Compound, Symmetry, Case, Functional, Remark, Result
hydroxylated monoclinic HfO2(-111) with terminal and bridging OH densities of 2.3 and 2.3 nm⁻² respectively, -, "band of the bend of OH bonded to two Hf (the higher in wavenumber of 2 such; 2 modes per cell) at the reacting site before the step O-H* + SiH3(NSi2H6) → O-SiH3* + disilazane, cell covering 1.3 square nanometres", r2SCAN+rVV10, such values missed their lab check in r2SCAN+rVV10, harmonic band position averaged over modes with intensities as weights 1084 1/cm; harmonic frequency with H replaced by D 786 1/cm
"H-containing amorphous SiBCN (8 at.% H, simulated as Si28B24N54C8H10)", -, "reaction B-C + CH3OH → B-OCH3 + H-C of one molecule with one B-C bond, at one 1.6 Å bond picked as typical, with the attacked B bonded to 2 N and 1 C, and the leaving C to 2 B and 2 Si at angles of 92°, 118° and 121° to the bond, with the molecule beside it, before it reacts", r2SCAN+rVV10, the glass is a bond-switching model; other bonds change too, net Bader charge of the boron atom under attack 2.13 e; QTAIM charge of the leaving C atom -2.62 e; Bader charge of the molecule-derived O -1.27 e; Bader effective charge of the H atom that undergoes transfer 0.65 e
In3AlAs4, P-43m, "Gd on Al's site, an ordered alloy", DFT-HSE06, -, "distance between Gd and its nearest neighbor As in the 0 charge state 2.78 angstrom; distance of the Gd atom from the lattice site, charge 0 0.03 angstrom"
2D heterojunction of monolayer GaSe and polar α-In2Se3-structured monolayer Al2Se3, -, "1×1 overlayer on a 1×1 polar substrate strained to fit, tetrahedral side up, substrate P↑ (toward GaSe)", optB86b-vdW, not checked against measurements, electrostatic potential step ΔV (upper minus lower vacuum) 1.666 V
atomic Al adsorbed on Al/Rh-terminated RhAl(110) precovered with 4.9 AlCl per nm², -, 1.01 nm² of surface per periodic cell, rev-vdW-DF2, -, smallest bond length between Al of the adsorbate and Rh of the surface 2.38 angstrom; minimum Al(ads)-Al(surf) bond distance 2.76 angstrom
ordered Hf0.5Zr0.5O2, Pc, "platinum on the hafnium site (Pt_Hf), polar orthorhombic phase, Hf and Zr in alternate (001) planes, charge -1, spin 1/2, about C1 symmetry, nucleus: O with 2 Zr at 2.06 to 2.16 Å and 1 Hf at 2.10 Å, 2.63 Å from the atom with the most spin", DFT-HSE06, -, p-orbital spin population in the atom's PAW sphere 0.033 electrons
"amorphous mixed oxide of indium, gallium and zinc in the atomic proportions 1:3:6", -, "Ga atom (bonded to 4 O; 3.65 Å from the defect) at interstitial H (charge -1; as a hydroxyl; nearest metals Zn at 2.5 Å, Ga at 2.5 Å, Zn at 2.5 Å, Ga at 2.7 Å and Zn at 3.0 Å)", DFT-r2SCAN, "such values missed their lab check; a learned potential made the glass; metals trap two of the electrons, and in HSE06 such forms are almost never as stable as charge +1; includes a lasting rearrangement of the glass", ⁷¹Ga C_Q -10.9 MHz; quadrupolar asymmetry 0.13
α-quartz germanium dioxide, P3121, gold on the germanium site (Au_Ge), DFT-r2SCAN, the spin is unsure, unpaired electron count at charge +4 3; unpaired electron count at charge +3 2; unpaired electron count at charge 0 1; unpaired electron count at charge -1 0.0; unpaired electron count at charge -3 0.0; Au local moment for q = +4 (PAW sphere) 0.21 μB
titanium disilicide (TiSi2), Fddd, "Pd randomly substituted for Ti, defect-to-lattice-site ratio 2.9:100, corresponding to 9% of the titanium positions", DFT-PBEsol, -, minimum Pd–Pd nearest-neighbor distance 3.20 angstrom; d_min(Pd–Ti) 3.12 angstrom; d_min(Pd–Si) 2.51 angstrom; minimum Ti–Ti nearest-neighbor distance 3.13 angstrom; d_min(Ti–Si) 2.48 angstrom; minimum Si–Si nearest-neighbor distance 2.44 angstrom
"amorphous mixed oxide of indium, gallium and zinc in the atomic proportions 3:1:1", -, "O atom (bonded to 2 In, 1 Ga and 1 Zn; 3.91 Å from the defect) at interstitial H (charge -1; as H on metal; nearest metals In at 1.8 Å, In at 2.3 Å, In at 2.7 Å, In at 3.0 Å and Ga at 3.2 Å)", DFT-r2SCAN, "not checked against measurements; a learned potential made the glass; usually not the lowest form at this charge; without the cell's charged background, about 0.2 eV higher per unit of positive charge; with the core hole its sign may differ", O 1s XPS binding energy shift (initial-state approximation) referenced to the mean of all O sites in the defect-free film -0.09 eV; defect-induced initial-state shift in the O 1s binding energy of the same atom -0.01 eV
amorphous In-Ga-Zn oxide (In:Ga:Zn = 2:1:3), -, "O atom (bonded to 3 In and 1 Zn; 3.88 Å from the defect) at an O vacancy (charge +2; the missing O was bonded to 2 In and 2 Zn; nearest metals Zn at 2.1 Å, In at 2.3 Å, In at 2.3 Å, Zn at 2.4 Å and Zn at 3.5 Å)", DFT-r2SCAN, such values missed their lab check; a learned potential made the glass, ¹⁷O quadrupolar coupling constant C_Q -1.76 MHz; quadrupolar asymmetry 0.61
"amorphous mixed oxide of indium, gallium and zinc in the atomic proportions 2:1:2", -, "O atom (bonded to 2 In and 1 Zn; to 3 In and 1 Zn without the defect; 3.62 Å from the defect) at an O vacancy (charge 0; the missing O was bonded to 2 In and 2 Ga; nearest metals In at 1.9 Å, Ga at 2.1 Å, Ga at 2.2 Å, In at 2.4 Å and Zn at 2.9 Å)", HSE06 on r2SCAN geometries, such values missed their lab check; a learned potential made the glass; it may ionize in a larger cell, ¹⁷O quadrupolar coupling constant C_Q 5.33 MHz